Q: What does HSE06 give for Ag2Zn2AlGaSe6 in P1 (-1.5% uniaxial strain along [010])?
A: The atomic volume is 24.3 Å^3/atom.

Task: estimate the rev-vdW-DF2 result for monoclinic Zr3SSe5 in Cm.
Answer: atomic volume 24.7 Å^3/atom

Task: estimate the PBEsol result for tetragonal RuU2C2 in I4/mmm.
Answer: atomic volume 14.2 Å^3/atom

Task: estimate the PBEsol result for trigonal TiGe2O6 in P-31m (on the lattice of ZrGe2O6) (remark: doubtful).
Answer: hole conductivity effective mass (directional harmonic mean) 1.409 m₀